Q: What does r2SCAN+rVV10 give for the reaction Si-O + CH3OH → Si-OCH3 + H-O of one molecule with one Si-O bond in amorphous organosilicate dielectric (SiCOH) averaging 0.33 methyl groups per silicon atom (simulated as Si30C10O55H30) (activated complex for one scissile bond (1.63 Å, chosen for a low TS), attacked Si center bound to 4 O, leaving-group O to 2 Si at 126° to the scissile bond) (remark: the glass is a bond-switching model)?
A: The Bader charge on the attacked Si atom is 3.26 e, the partial charge (Bader) on the leaving O is -1.54 e, the Bader charge q of the O from the incoming molecule is -1.35 e and the q_Bader(transferred H) is 0.66 e.

Task: estimate the r2SCAN+rVV10 result for the reaction Si-CH3 + CH3OH → Si-OCH3 + CH4 of one molecule with one Si-CH3 bond in methylated silica glass (SiCOH) with equal numbers of methyl groups and Si atoms (simulation cell Si22C22O33H66) (transition state of attack on Si bonded to 2 O and 2 C, at one 1.85 Å bond chosen for a low-energy TS, the leaving C linked to 3 H and 1 Si with angles of 111°, 111° and 112° to that bond) (remark: the glass is a bond-switching model).
Answer: Bader charge on the attacked Si atom 3.06 e, partial charge (Bader) on the leaving C -0.55 e, Bader charge q of the O from the incoming molecule -1.32 e and q_Bader(transferred H) 0.58 e

Task: estimate the r2SCAN+rVV10 result for the reaction Si-O + H2S → Si-SH + H-O of one molecule with one Si-O bond in a-Si2N2O (at one 1.63 Å bond picked for a low transition state and for a low product, with the attacked Si bonded to 3 O and 1 N, and the leaving O to 2 Si at an angle of 120° to the bond, before the molecule comes) (remark: a learned potential made the glass).
Answer: Bader charge on the attacked Si atom 3.19 e and partial charge (Bader) on the leaving O -1.62 e

Task: estimate the r2SCAN+rVV10 result for the reaction Si-Si + HCl → Si-Cl + H-Si of one molecule with one Si-Si bond in silicon-rich a-SiN:H ([H] = 13 at.%, cell composition Si52N56H16) (typical 2.28 Å Si–Si bond, attacked Si bonded to 2 N and 2 Si, leaving Si to 2 N and 2 Si at angles 86°, 102°, 119° to the bond, in the product) (remark: the glass is a bond-switching model; other bonds change too; the attacked bond doesn't fully break).
Answer: Bader charge on the attacked Si atom 2.22 e, partial charge (Bader) on the leaving Si 1.71 e, Bader charge q of the Cl from the incoming molecule -0.74 e and q_Bader(transferred H) -0.75 e

Task: estimate the r2SCAN+rVV10 result for the reaction Si-H + HBr → Si-Br + H2 of one molecule with one Si-H bond in silicon (amorphous, hydrogenated, 10 at.% H, cell formula H12Si108) (at one 1.49 Å bond picked for a low transition state, with the attacked Si bonded to H at 1.49, Si at 2.37, Si at 2.42 and Si at 2.48 Å, and the leaving H to 1 Si, before the molecule comes) (remark: a learned potential made the glass).
Answer: Bader charge on the attacked Si atom 0.75 e and partial charge (Bader) on the leaving H -0.62 e

Q: What does r2SCAN+rVV10 give for the reaction Si-O + HF → Si-F + H-O of one molecule with one Si-O bond in a-La2Si2O7 (empty site before the molecule arrives, a chosen 1.6 Å Si–O bond whose attacked Si is bonded to 4 O and whose leaving O is bonded to 1 Si and 2 La at 124° and 134° to it) (remark: a learned potential made the glass)?
A: The Bader charge on the attacked Si atom is 3.22 e and the partial charge (Bader) on the leaving O is -1.55 e.

Task: estimate the r2SCAN+rVV10 result for the reaction Si-C + H2S → Si-SH + H-C of one molecule with one Si-C bond in SiOCN (amorphous, 11 at% H, model formula Si40O40N18C10H14) (at one 1.86 Å bond picked as typical, with the attacked Si bonded to 2 O, 1 N and 1 C, and the leaving C to 2 H and 2 Si at angles of 109°, 110° and 112° to the bond, at the transition state) (remark: the glass is a bond-switching model).
Answer: Bader charge on the attacked Si atom 3.08 e, partial charge (Bader) on the leaving C -1.14 e, Bader charge q of the S from the incoming molecule -0.53 e and q_Bader(transferred H) 0.12 e

Q: What does r2SCAN+rVV10 give for the reaction Si-O + H2 → Si-H + H-O of one molecule with one Si-O bond in densified glassy SiO2 (at the TS for cleavage of one typical Si–O bond (length 1.62 Å, Si–O–Si angle 137°, Si center bound to 4 O, departing O to 2 Si)) (remark: the glass is a bond-switching model)?
A: The Bader charge on the attacked Si atom is 3.22 e, the partial charge (Bader) on the leaving O is -1.55 e, the Bader charge on the attacking H atom of the molecule is -0.61 e and the q_Bader(transferred H) is 0.60 e.

Task: estimate the r2SCAN+rVV10 result for the reaction Si-O + HBr → Si-Br + H-O of one molecule with one Si-O bond in a-Hf2Si2O5N2 (transition state for one representative 1.67 Å bond, attacked Si coordinated to 2 O and 2 N, leaving O coordinated to 2 Si at 129° to that bond) (remark: a learned potential made the glass; other bonds change too; the highest of 2 saddles).
Answer: Bader charge on the attacked Si atom 3.14 e, partial charge (Bader) on the leaving O -1.57 e, Bader charge q of the Br from the incoming molecule -0.44 e and q_Bader(transferred H) 0.38 e

Q: What does r2SCAN+rVV10 give for the reaction Si-O + NH3 → Si-NH2 + H-O of one molecule with one Si-O bond in amorphous HfSiO4 (at one 1.59 Å bond picked as typical, with the attacked Si bonded to 4 O, and the leaving O to 1 Si and 1 Hf at an angle of 157° to the bond, before the molecule comes) (remark: a learned potential made the glass)?
A: The Bader charge on the attacked Si atom is 3.24 e and the partial charge (Bader) on the leaving O is -1.49 e.

Task: estimate the r2SCAN+rVV10 result for the reaction Si-N + HCl → Si-Cl + H-N of one molecule with one Si-N bond in a-Si4O5N2 (at one 1.75 Å bond picked for a low transition state, with the attacked Si bonded to 2 O and 2 N, and the leaving N to 3 Si at angles of 115° and 129° to the bond, at the transition state) (remark: a learned potential made the glass; the attacked bond doesn't fully break).
Answer: Bader charge on the attacked Si atom 3.15 e, partial charge (Bader) on the leaving N -2.14 e, Bader charge q of the Cl from the incoming molecule -0.69 e and q_Bader(transferred H) 0.49 e

Q: What does r2SCAN+rVV10 give for the reaction Si-Si + H2 → Si-H + H-Si of one molecule with one Si-Si bond in amorphous Si40O70 cell representing SiOₓ at x = 1.75 (at one 2.37 Å bond picked for a low transition state and for a low product, with the attacked Si bonded to 3 O and 1 Si, and the leaving Si to 3 O and 1 Si at angles of 107°, 110° and 112° to the bond, at the transition state) (remark: the glass is a bond-switching model; other bonds change too)?
A: The Bader charge on the attacked Si atom is 3.14 e, the partial charge (Bader) on the leaving Si is 2.63 e, the Bader charge on the attacking H atom of the molecule is -0.39 e and the q_Bader(transferred H) is -0.50 e.

Q: What does r2SCAN+rVV10 give for the reaction Si-O + HCl → Si-Cl + H-O of one molecule with one Si-O bond in BPSG oxide with atomic ratios B/Si = 3/14 and P/Si = 2/14 (simulation cell Si28B6P4O75) (at the TS for cleavage of one typical Si–O bond (length 1.61 Å, Si–O–Si angle 147°, Si center bound to 4 O, departing O to 2 Si)) (remark: the glass is a bond-switching model; the highest of 2 saddles)?
A: The Bader charge on the attacked Si atom is 3.22 e, the partial charge (Bader) on the leaving O is -1.52 e, the Bader charge q of the Cl from the incoming molecule is -0.75 e and the q_Bader(transferred H) is 0.67 e.

Task: estimate the r2SCAN+rVV10 result for the reaction Si-C + H2S → Si-SH + H-C of one molecule with one Si-C bond in H-free amorphous silicon oxycarbide with 9 at.% C (Si42C10O64 model) (at one 1.93 Å bond picked as typical, with the attacked Si bonded to 2 O and 2 C, and the leaving C to 4 Si at angles of 108°, 111° and 127° to the bond, with the molecule beside it, before it reacts) (remark: the glass is a bond-switching model).
Answer: Bader charge on the attacked Si atom 3.00 e, partial charge (Bader) on the leaving C -2.74 e, Bader charge q of the S from the incoming molecule 0.07 e and q_Bader(transferred H) -0.02 e

Task: estimate the r2SCAN+rVV10 result for the reaction Si-O + HCl → Si-Cl + H-O of one molecule with one Si-O bond in borosilicate glass with an atomic ratio B:Si = 4:15 (modeled as Si30B8O72) (at the TS for cleavage of one typical Si–O bond (length 1.62 Å, Si–O–Si angle 151°, Si center bound to 4 O, departing O to 2 Si)) (remark: the glass is a bond-switching model).
Answer: Bader charge on the attacked Si atom 3.21 e, partial charge (Bader) on the leaving O -1.55 e, Bader charge q of the Cl from the incoming molecule -0.69 e and q_Bader(transferred H) 0.63 e

Task: estimate the r2SCAN+rVV10 result for the reaction Si-O + HF → Si-F + H-O of one molecule with one Si-O bond in a-Y2Si2O7 (at one 1.57 Å bond picked for a low transition state, with the attacked Si bonded to 4 O, and the leaving O to 1 Si and 2 Y at angles of 125° and 140° to the bond, before the molecule comes) (remark: a learned potential made the glass).
Answer: Bader charge on the attacked Si atom 3.24 e and partial charge (Bader) on the leaving O -1.56 e

Q: What does r2SCAN+rVV10 give for the reaction Si-O + H2S → Si-SH + H-O of one molecule with one Si-O bond in bridged organosilica glass (SiCOH) with 25% CH2 and 75% O bridges (simulated as Si32C16O48H32) (at one 1.64 Å bond picked for a low transition state, with the attacked Si bonded to 3 O and 1 C, and the leaving O to 2 Si at an angle of 135° to the bond, before the molecule comes) (remark: the glass is a bond-switching model)?
A: The Bader charge on the attacked Si atom is 3.15 e and the partial charge (Bader) on the leaving O is -1.64 e.

Task: estimate the r2SCAN+rVV10 result for the reaction Si-O + CH3OH → Si-OCH3 + H-O of one molecule with one Si-O bond in phosphosilicate glass with one P to eight Si (modelled as Si32P4O74) (at one 1.62 Å bond picked as typical, with the attacked Si bonded to 4 O, and the leaving O to 2 Si at an angle of 131° to the bond, in the product) (remark: the glass is a bond-switching model).
Answer: Bader charge on the attacked Si atom 3.25 e, partial charge (Bader) on the leaving O -1.48 e, Bader charge q of the O from the incoming molecule -1.40 e and q_Bader(transferred H) 0.67 e

Task: estimate the r2SCAN+rVV10 result for the reaction Si-C + H2 → Si-H + H-C of one molecule with one Si-C bond in amorphous SiCN:H with a hydrogen content of 21 at.% (simulation cell Si46N32C26H28) (transition state of attack on Si bonded to 2 N and 2 C, at one 2.09 Å bond chosen for a low-energy TS, the leaving C linked to 1 H and 3 Si with angles of 101°, 111° and 129° to that bond) (remark: the glass is a bond-switching model; other bonds change too).
Answer: Bader charge on the attacked Si atom 2.89 e, partial charge (Bader) on the leaving C -1.71 e, Bader charge on the attacking H atom of the molecule -0.31 e and q_Bader(transferred H) 0.04 e

Q: What does r2SCAN+rVV10 give for the reaction Si-O + H2S → Si-SH + H-O of one molecule with one Si-O bond in non-crystalline SiO2 with 1 mol of OH per 6 mol of Si (simulation cell Si36O75H6) (pristine network before the molecule arrives, at one representative 1.61 Å bond from the attacked Si in its SiO4 unit to the leaving O, which bridges 2 Si at 156°) (remark: the glass is a bond-switching model)?
A: The Bader charge on the attacked Si atom is 3.27 e and the partial charge (Bader) on the leaving O is -1.63 e.

Q: What does r2SCAN+rVV10 give for the reaction Si-C + HBr → Si-Br + H-C of one molecule with one Si-C bond in hydrogenated amorphous silicon carbide (SiC:H) with 42% H (modelled as Si40C44H60) (at one 1.92 Å bond picked as typical, with the attacked Si bonded to 4 C, and the leaving C to 2 H and 2 Si at angles of 103°, 109° and 120° to the bond, with the molecule beside it, before it reacts) (remark: the glass is a bond-switching model)?
A: The Bader charge on the attacked Si atom is 2.63 e, the partial charge (Bader) on the leaving C is -1.36 e, the Bader charge q of the Br from the incoming molecule is -0.16 e and the q_Bader(transferred H) is 0.11 e.